First-principles data

| Formula | Space group | Functional | Formation energy per atom [eV per atom] | experimental value |
|---|---|---|---|---|
| Cs2MgAs2 | P3121 | r2SCAN | -0.5 | - |
| VS (vanadium(II) sulfide) | P63mc | PBE | -0.9 | VS (phase not stated): formation enthalpy = -45 kcal/mol (298 K) |
| SrAlSiH | P3m1 | r2SCANh | -0.5 | - |
| Rb3BeF5 | P-43m | PBE | -2.9 | - |
| YCl3 (yttrium(III) chloride) | C2/m | r2SCAN+rVV10 | -2.7 | formation enthalpy = -1000 kJ/mol (monoclinic, 298 K) |
| LiPb2NbO5 | I4mm | vdW-DF-cx | -2.0 | - |
| Li2Cu2HfSe4 | P-42m | PBE | -0.9 | - |
| EuYBeF7 | R3 | r2SCAN | -3.9 | - |
| vacancy-ordered double perovskite Rb2PdCl6 | Fm-3m | PBE | -1.2 | - |
| Sr2MnI4F2 | P-4m2 | r2SCAN+rVV10 | -2.4 | - |
| NaLiBa2H6 | P-6m2 | r2SCAN | -0.5 | - |
| Cu2MgGeSe4 | Pmn21 | r2SCAN | -0.6 | - |